The (001) face of tetragonal HfAg intermetallic [P4/nmm, no. 129] (film thickness 19.6 Å) was studied in r2SCAN, where its surface energy equals 2.89 J/m2.

The (11-20) surface of Sc4InBiN2 [P-6m2] (6.6 Å film) was studied in PBEsol, where its surface energy equals 1.37 J/m2.

The (100) face of monoclinic Fe5Ga intermetallic [C2/m, no. 12] (film thickness 10.4 Å) was studied in r2SCAN, where its surface energy equals 2.45 J/m2.

The (100) face of tetragonal Pd4Au3Sn intermetallic [I4/mmm, no. 139] (film thickness 6.3 Å) was studied in r²SCAN+D3(BJ) (remark: doubtful: it includes the strain energy of another functional's geometry), where its surface energy equals 1.62 J/m2.

Within PBEsol, the (001) surface of Hf2Sb [I4/mmm] (14.2 Å film) is found to have a surface energy of 2.50 J/m2.

Within r²SCAN+SOC, the (010) face of monoclinic BaAuSbSe3 [P2_1/m, no. 11] (film thickness 4.1 Å) (remark: doubtful: it includes the strain energy of another functional's geometry) is found to have a surface energy of 0.26 J/m2.

Within PET-MAD-S 1.6 (machine-learned potential), the (11-20) face of rhombohedral IrF3 (iridium fluoride) [R-3c, no. 167] (film thickness 9.9 Å) is found to have a surface energy of 1.51 J/m2.

The (010) face of orthorhombic Ga3Al2P4Sb [Imm2, no. 44] (film thickness 7.9 Å) was studied in r2SCAN, where its surface energy equals 0.82 J/m2.

Within MACE-MPA-0 (machine-learned potential), the (110) face of tetragonal RuCo2Al3 intermetallic [P4/mmm, no. 123] (film thickness 4.1 Å) is found to have a surface energy of 2.12 J/m2.

Within r²SCAN+D4, the (11-20) face of hexagonal LiBeAs (lithium beryllium arsenide) [P6_3mc, no. 186] (film thickness 7.7 Å) (remark: doubtful: it includes the strain energy of another functional's geometry) is found to have a surface energy of 0.92 J/m2.

Within PBEsol, the (11-20) face of trigonal PdNi2InSb (palladium nickel indium antimonide) [P3m1, no. 156] (film thickness 4.2 Å) is found to have a surface energy of 1.20 J/m2.

Within HSE06, the (010) surface of Ga4N2PAs [Cm] (5.3 Å film) (remark: doubtful: it includes the strain energy of another functional's geometry) is found to have a surface energy of 0.45 J/m2.

The (110) face of tetragonal Ga2GeS [I-42d, no. 122] (film thickness 11.9 Å) was studied in r2SCAN, where its surface energy equals 0.66 J/m2.

The (11-20) surface of TiVC [R3m] (4.5 Å film) was studied in PBEsol, where its surface energy equals 3.30 J/m2.

Within r2SCAN, the (010) face of monoclinic PtNi3 intermetallic [C2/m, no. 12] (film thickness 3.9 Å) (remark: doubtful: it includes the strain energy of another functional's geometry) is found to have a surface energy of 2.26 J/m2.

The (110) face of tetragonal CsBr2 (cesium bromide) [I4/mmm, no. 139] (film thickness 13.8 Å) was studied in PBEsol, where its surface energy equals 0.08 J/m2.

The (100) face of orthorhombic TaPt intermetallic [Pmma, no. 51] (film thickness 16.1 Å) was studied in PET-OMat-S (machine-learned potential), where its surface energy equals 2.05 J/m2.

Within GAM, the (10-11) face of rhombohedral LiSnAs (lithium tin arsenide) [R-3m, no. 166] (film thickness 14.4 Å) is found to have a surface energy of 0.21 J/m2.

Within HSE06, the (001) face of orthorhombic Mg6Ga5Al intermetallic [Immm, no. 71] (film thickness 19.2 Å) (remark: doubtful: it includes the strain energy of another functional's geometry) is found to have a surface energy of 0.70 J/m2.

The (11-20) face of hexagonal NiCu3 intermetallic [P-6m2, no. 187] (film thickness 6.2 Å) was studied in LDA (remark: doubtful: it includes the strain energy of another functional's geometry), where its surface energy equals 2.76 J/m2.

Within HSE06, the (110) face of tetragonal Y2ScZn intermetallic [P4mm, no. 99] (film thickness 7.3 Å) (remark: doubtful: it includes the strain energy of another functional's geometry) is found to have a surface energy of 1.08 J/m2.

The (100) face of tetragonal KAg2SbSe4 [I-42m, no. 121] (film thickness 7.0 Å) was studied in PET-OMAD-S (machine-learned potential) (remark: doubtful: the cells may differ in a second way, such as a distortion that only some of them made, so their differences needn't come from the stated change), where its surface energy equals 0.14 J/m2.

The (010) face of monoclinic KRuPb2O6 (potassium ruthenium lead oxide) [P2_1/c, no. 14] (film thickness 6.3 Å) was studied in MACE-MPA-0 (machine-learned potential) (remark: doubtful), where its surface energy equals 0.29 J/m2.

The (100) face of tetragonal LaRhPdSi2 (lanthanum rhodium palladium silicide) [I-4m2, no. 119] (film thickness 8.3 Å) was studied in PBEsol, where its surface energy equals 1.49 J/m2.

Within PET-OMat-S+D3(BJ) (machine-learned potential), the (10-10) surface of Ca2PbBr6 [P-31m] (6.3 Å film) is found to have a surface energy of 0.44 J/m2.

The (110) face of tetragonal VMo4Ir5 intermetallic [P4/mmm, no. 123] (film thickness 3.9 Å) was studied in r2SCAN, where its surface energy equals 3.07 J/m2.

Within SevenNet-0 (machine-learned potential), the (110) face of monoclinic Mg2V2O7 (magnesium vanadium oxide) [C2/m, no. 12] (film thickness 5.0 Å) is found to have a surface energy of 0.51 J/m2.

The (110) face of cubic MgLa2Al intermetallic [Fm-3m, no. 225] (film thickness 8.1 Å) was studied in HSE12s (remark: doubtful: it includes the strain energy of another functional's geometry), where its surface energy equals 0.90 J/m2.

The (100) face of tetragonal BaCuAlSi2 (barium copper aluminum silicide) [I-4m2, no. 119] (film thickness 6.5 Å) was studied in PBEsol, where its surface energy equals 0.93 J/m2.

The (100) face of monoclinic ZrPd6Au2 intermetallic [C2/m, no. 12] (film thickness 8.4 Å) was studied in HISS (remark: doubtful: it includes the strain energy of another functional's geometry), where its surface energy equals 1.51 J/m2.

Within optB88-vdW, the (100) surface of AuInTe2 [P21] (13.7 Å film) (remark: doubtful: it includes the strain energy of another functional's geometry) is found to have a surface energy of 0.19 J/m2.

Within SevenNet-0 (machine-learned potential), the (10-10) face of trigonal Co2NiGa3 intermetallic [P-3m1, no. 164] (film thickness 3.5 Å) is found to have a surface energy of 1.57 J/m2.